{"formula": "Au1 Bi2 K2 Rb3", "sg": "R3̄m, rhombohedral", "xc": "DFT-HSE06", "calculated least direct gap [eV]": 1.19, "calculated band gap with spin-orbit coupling [eV]": 0.39, "calculated least direct gap with spin-orbit coupling [eV]": 0.75}
{"formula": "Bi1 Cs1 Hg1 Te3", "sg": "Cmcm, orthorhombic", "xc": "DFT-HSE06", "calculated least direct gap [eV]": 1.16, "calculated band gap with spin-orbit coupling [eV]": 0.44, "calculated least direct gap with spin-orbit coupling [eV]": 0.55}
{"formula": "At1 Ba2 N1", "sg": "R3̄m, rhombohedral", "xc": "r2SCAN+rVV10", "calculated least direct gap [eV]": 1.32, "calculated band gap with spin-orbit coupling [eV]": 1.31, "calculated least direct gap with spin-orbit coupling [eV]": 1.31}
{"formula": "sodium cuprate(III)", "sg": "C2/m, monoclinic", "xc": "DFT-HSE06", "calculated least direct gap [eV]": 2.91, "calculated band gap with spin-orbit coupling [eV]": 2.52}
{"formula": "Bi2 S4 Yb1", "sg": "Pnma, orthorhombic", "xc": "DFT-HSE06", "calculated least direct gap [eV]": 1.18}
{"formula": "Hg1 Np1 O6 Sr2", "sg": "C2/m, monoclinic", "xc": "DFT-HSE06", "calculated least direct gap [eV]": 2.75}
{"formula": "Dy1 K3 S6 Y2", "sg": "C2/m, monoclinic", "xc": "r2SCAN+rVV10", "remark": "4f levels left out", "calculated least direct gap [eV]": 3.05}
{"formula": "Br2 Cu1 I2 In1", "sg": "P1, triclinic", "xc": "DFT-HSE06", "calculated least direct gap [eV]": 2.48, "calculated band gap with spin-orbit coupling [eV]": 2.34, "calculated least direct gap with spin-orbit coupling [eV]": 2.34}
{"formula": "Cl2 H1 Pu1", "sg": "R3m, rhombohedral", "xc": "DFT-HSE06", "calculated least direct gap [eV]": 3.14}
{"formula": "CuAl2Cl8", "sg": "P21/c", "xc": "r2SCAN+U+rVV10", "calculated least direct gap [eV]": 1.55}
{"formula": "Cd2 Cl8 Na1 Sc1", "sg": "P2/m, monoclinic", "xc": "DFT-HSE06", "calculated least direct gap [eV]": 4.84, "calculated band gap with spin-orbit coupling [eV]": 4.76}
{"formula": "cubic Cr₃B₇O₁₃I boracite", "xc": "DFT-HSE06", "calculated least direct gap [eV]": 3.88, "calculated band gap with spin-orbit coupling [eV]": 3.82}
{"formula": "Eu1 O4 Pa1", "sg": "R3̄m, rhombohedral", "xc": "DFT-HSE06", "calculated least direct gap [eV]": 3.84}
{"formula": "C₉H₈N₂O₇S", "sg": "P1̄, triclinic", "xc": "DFT-HSE06", "calculated least direct gap [eV]": 2.85, "calculated band gap with spin-orbit coupling [eV]": 2.82}
{"formula": "O6 Ra1 Sn1 Sr1 Zr1", "sg": "F4̄3m, cubic", "xc": "DFT-HSE06", "calculated least direct gap [eV]": 5.79, "calculated band gap with spin-orbit coupling [eV]": 5.79, "calculated least direct gap with spin-orbit coupling [eV]": 5.79}
{"formula": "Sr3WN4", "sg": "Pmn21", "xc": "DFT-HSE06", "calculated least direct gap [eV]": 3.26, "calculated band gap with spin-orbit coupling [eV]": 3.13, "calculated least direct gap with spin-orbit coupling [eV]": 3.25}